DFT results

HSE06 predicts that monoclinic MnGaTeO6 (C2/c, no. 15) has a sizes of the largest moments within atomic spheres (Mn) of 3.44 μB.
HSE06 gives usovite-type Ba2CaCoV2F14 a sizes of the largest moments within atomic spheres (Co) of 2.63 μB and a sizes of the largest moments within atomic spheres (V) of 1.52 μB.
HSE06 gives monoclinic Cs3UCl7 (Cm, no. 8) a sizes of the largest moments within atomic spheres (U) of 1.88 μB.
HSE06 gives rhombohedral Li2WCl6 (R-3, no. 148) a sizes of the largest moments within atomic spheres (W) of 1.23 μB.